First-principles data

Experimentally, unstrained VPt3 (phase not stated) has an ordered moment of 1 μB (for V, 1.7 K, atomically ordered). At the optB88-vdW level, TiAl3-type VPt3 (+0.75% uniaxial deformation along [110]) shows a density of states within about 0.2 eV of the Fermi level of 0.946 states/eV per atom, a mean Fermi velocity of 3.042 10⁵ m/s, a spin polarisation near the Fermi level of 31.02 % and a largest spin moment on one atom of 0.652 μB.

At the OFR2 level, NbMo2Pt (space group Ama2, #40) shows a density of states within about 0.2 eV of the Fermi level of 1.169 states/eV per atom.

At the PBEsol level, W5TiN6 (space group P3m1, #156) shows a formation energy of -0.41 eV/atom.

According to r2SCAN, Li2ClBr (space group I-42d, #122) has a volume of 22.6 Å³/atom.

According to HSE06, Pb3ZnS3Te (space group R3m, #160) (remark: without LO-TO splitting) has a highest zone-center phonon of 294 cm-1.

At the PBEsol level, Ru2AuAl3 (space group Cmmm, #65) shows a bulk modulus of 198 GPa.

At the MN15 level, BiSb3Se2Te4 (space group R3m) shows a calculated band gap of 1.29 eV.

At the PBEsol level, CsYIn2Br6 (space group R3) shows an electron effective mass of 2.51 m_e.